Calculated properties

| Compound | Space group | Method | Remark | Enthalpy of formation [eV per atom] |
|---|---|---|---|---|
| ScPdCuZn | F4̄3m, #216 | LAK | - | -0.45 |
| KCaI2Br | P1 | r2SCAN+rVV10 | - | -2.12 |
| YPt₂Zn₃ | Imm2, #44 | MACE-MPA-0 (machine-learned potential) | - | -0.71 |
| CaTaO₃ | Imma, #74 | hybrid DFT (HSE06) | - | -2.85 |
| Ag₂InGaSSe₃ | P1, #1 | hybrid DFT (HSE06) | - | -0.57 |
| HfSc₂Ru₃ | P4/mmm, #123 | MS1 | - | -0.68 |
| BaAsO3 | R3m | hybrid DFT (HSE06) | - | -1.86 |
| ZrNi₂Sb | P6₃/mmc, #194 | DFT (r2SCAN) | - | -0.59 |
| Ga3AlP3As | Amm2 | SevenNet-0 (machine-learned potential) | - | -0.46 |
| SrAu₂ | Fd3̄m, #227 | hybrid DFT (HSE06) | doubtful: it includes the strain energy of another functional's geometry | -0.53 |
| Cd₂Zn₃S₃Te₂ | R3m, #160 | DFT (LDA) | doubtful: it includes the strain energy of another functional's geometry | -0.53 |
| TiMnRhSi | F4̄3m, #216 | DFT-PBEsol | - | -0.81 |